{"compound": "CrB-type ScSi", "space_group": "Cmcm, no. 63", "method": "r²SCAN", "energy given off on taking up H2 [eV per molecule]": 0.51, "mass that the first step takes up as H2 [%]": 2.76}